Simulation summary

| compound | system | method | remark | top zone-centre optical mode [cm⁻¹] |
|---|---|---|---|---|
| A15 IrV<sub>3</sub> | biaxially strained by +3.6% in the (111) plane | PET-OMAD-S (machine-learned potential) | without LO-TO splitting | 298 |